| Crystal | Symmetry | System | Functional | Result |
|---|---|---|---|---|
| tetragonal ThMn2Ge2(100) | I4/mmm | 6.0 Å slab | DFT (PBEsol) | WF 4.0 eV |
| monoclinic PdTa2S2Se4 | Cm | - | PBE+D3(BJ) | enthalpy of formation -0.8 eV per atom |